{"compound": "CaGeTe₂", "space_group": "R3̄m", "system": "pressure: 3 GPa", "method": "PBEsol", "static dielectric constant ε0": 32.8}
{"compound": "AgGeNS", "space_group": "C2/c", "method": "PBEsol", "remark": "doubtful", "static dielectric constant ε0": 10.0}
{"compound": "magnesium indium selenide (MgIn₂Se₄)", "space_group": "I4̄2m", "method": "LDA", "remark": "doubtful", "static dielectric constant ε0": 10.6}
{"compound": "LiCd2GaTe4", "space_group": "I-42m", "method": "PBEsol", "remark": "doubtful", "static dielectric constant ε0": 10.9}
{"compound": "NaInGeO4", "space_group": "I-4", "method": "r2SCAN", "static dielectric constant ε0": 6.0}
{"compound": "K2ClBr", "space_group": "P4/mmm", "method": "PBEsol", "static dielectric constant ε0": 5.7}
{"compound": "Li₃Ti₃Ir₃SnSi₂", "space_group": "Imm2", "method": "PBEsol", "remark": "doubtful", "static dielectric constant ε0": 30.8}
{"compound": "CaGaAsO", "space_group": "P63mc", "system": "on the lattice of CaAlAsO", "method": "r2SCAN+D3(BJ)-ATM", "static dielectric constant ε0": 12.6}
{"compound": "KIO₃", "space_group": "Pmn2₁", "method": "PBEsol", "static dielectric constant ε0": 11.7, "measured": "KIO3 (P1): static permittivity 16.9 (at 2 MHz)"}
{"compound": "SrZn2Cl4F2", "space_group": "C2/m", "method": "r2SCAN", "static dielectric constant ε0": 7.8}
{"compound": "layered perovskite K₂SrTa₂O₇", "method": "r2SCAN", "static dielectric constant ε0": 42.1}
{"compound": "calcium magnesium selenide (CaMg₃Se₄)", "space_group": "Cm", "method": "r2SCAN", "static dielectric constant ε0": 6.8}